Simulation summary

[r²SCAN+U] MoO(SO4) (P21/m): shear modulus = 42 GPa, Young's modulus = 105 GPa
[r2SCAN] Ca2Mg2Zn15 (R-3m): shear modulus = 43 GPa, Young's modulus = 109 GPa
[r²SCAN+rVV10] In4Bi3 (I-43d): shear modulus = 14 GPa, Young's modulus = 37 GPa
[r²SCAN+rVV10] RbHfNOF6 (P3m1): shear modulus = 9 GPa, Young's modulus = 25 GPa
[r2SCAN] VTcN4H4 (Pmma): shear modulus = 49 GPa, Young's modulus = 117 GPa
[r²SCAN+rVV10] ordered K0.5Na0.5AlBiSb3 (Pmn21): shear modulus = 16 GPa, Young's modulus = 40 GPa
[r2SCAN] Si(BO3)F (R3): shear modulus = 15 GPa, Young's modulus = 36 GPa
[r²SCAN+rVV10] Ge2SiAs (R-3m): shear modulus = 36 GPa, Young's modulus = 86 GPa